According to LDA, a film, in (100) orientation, of Pd$_{7}$Ni$_{5}$ (about 11 Å thick, with Au for the outermost Ni) has a computed band gap of 0.00 eV.
At the HSE06 level, a neutral In-on-Y antisite (next to 6 In, 3 Pd and 5 Rh) in Y2Rh3PdIn2 (space group P3m1) (32-atom cell, from the pure elements) (remark: doubtful: it includes the strain energy of another functional's geometry) shows a formation energy of 1.47 eV.
At the HSE06 level, Ba$_{3}$Ca(110) surface (space group No. 123) (16.9 Å film) shows a density of states within about 0.2 eV of the Fermi level of 1.263 states/eV per atom.
At the HSE06 level, the neutral O$_\text{i}$ defect in HfS$_{2}$ (space group No. 227) (24-atom cell) shows a computed widest gap near the Fermi level of 1.673 eV and a computed gap between filled and empty levels of 1.673 eV. Experimentally, undoped HfS2 (P-3m1) has a band gap of 1.96 eV.
At the MVS level, K$_{2}$PbSSe(010) surface (space group No. 11) (10.8 Å film) shows an ionization energy of 4.23 eV.
According to OFR2, NiAgAl$_{2}$ (space group No. 123) has a density of states within about 0.4 eV of the Fermi level of 0.275 states/eV per atom.
According to mBEEF, the Co$_\text{Ni}$ defect (4-fold site) in Ca$_{2}$Ni$_{3}$GaSi$_{4}$ (space group No. 21) (1 in 9) (remark: doubtful: it includes the strain energy of another functional's geometry) has a substitution energy of 0.57 eV.
At the r2SCAN+SOC level, the Pb$_\text{Bi}$ defect (8-fold site) in CaRhBi$_{2}$ (space group No. 129) (1 in 16) shows a density of states within about 0.4 eV of the Fermi level of 0.621 states/eV per atom.
At the MACE-MPA-0 (machine-learned potential) level, ScCrO$_{4}$ (space group No. 141) shows a volume of 12.1 Å³ per atom.
According to r2SCAN+rVV10, the Zn$_\text{Mn}$ defect in L12 MnNi$_{3}$ (space group No. 221) (1 in 8) has a substitution energy of 0.46 eV.
At the PET-OMat-S (machine-learned potential) level, As substituting for Te in Cd3HgSe2Te2 (space group Amm2) (1 in 8) shows a substitution energy of 1.07 eV.
At the LDA level, the neutral Va$_\text{Ti}$ defect (next to 4 C and 2 N) in Ti$_{5}$CN$_{4}$ (space group No. 139) (50-atom cell, from the pure elements) (remark: doubtful: it includes the strain energy of another functional's geometry) shows a formation energy of 6.56 eV.
At the vdW-DF3-opt2 level, the (001) surface of SrCa2Te3 (space group Immm) (20.4 Å film) shows a computed band gap of 1.22 eV.
At the r2SCAN+D3(BJ) level, TiPtS$_{3}$Se (space group No. 8) shows a shear modulus (Hill average) of 25.36 GPa, a Young's modulus (Hill average) of 63.44 GPa and a Poisson's ratio (Hill average) of 0.251.
According to r2SCAN, Hg$_{4}$Zn$_{2}$Se$_{3}$Te$_{2}$S (space group No. 8) has a density of 7.074 g/cm³, a mean distance to the nearest neighbour of 2.565 Å, a lattice constant a of 43.27 Å, a lattice constant b of 4.310 Å, a lattice constant c of 7.440 Å and a β of the conventional cell of 99.59 °.
At the PET-OMat-S (machine-learned potential) level, Cu substituting for Al (6-fold site) in δ-Al3Ni2 (space group P-3m1) (1 in 18) shows a substitution energy of 1.42 eV.
At the PBEsol level, the Mg$_\text{Li}$ defect in CsLiHgSe$_{2}$ (space group No. 119) (1 in 5) shows a substitution energy of 0.67 eV.
According to PBEsol, CaCo$_{2}$Sn$_{2}$(101) surface (space group No. 139) (11.7 Å film) has a work function of 4.11 eV.
According to OFR2, Pd$_{2}$Te$_{3}$ (space group No. 148) has a density of states within about 0.4 eV of the Fermi level of 0.519 states/eV per atom.
At the HISS level, the neutral Va$_\text{Sc}$ defect in ScCoP (space group No. 62) (24-atom cell) shows a density of states within about 0.4 eV of the Fermi level of 0.301 states/eV per atom.
At the PBEsol level, Y$_{4}$Zn$_{2}$Ge$_{2}$AsN$_{7}$ (space group No. 6) (far pair) shows a computed widest gap near the Fermi level of 1.178 eV and a computed gap between filled and empty levels of 1.178 eV.
According to r2SCAN+rVV10, Ca$_{2}$Ir$_{2}$Al$_{3}$(100) surface (space group No. 12) (9.4 Å film) has a density of states within about 0.2 eV of the Fermi level of 0.560 states/eV per atom.
At the HSE06 level, the P$_\text{As}$ defect in La$_{4}$GeAs$_{2}$ (space group No. 122) (1 in 8) (remark: doubtful: it includes the strain energy of another functional's geometry) shows a substitution energy of 0.07 eV.
According to HSE06, the neutral Pt$_\text{Rh}$ defect in RhPt (space group No. 141) (32-atom cell, Pt-rich) (remark: doubtful: it includes the strain energy of another functional's geometry) has a formation energy of 0.01 eV.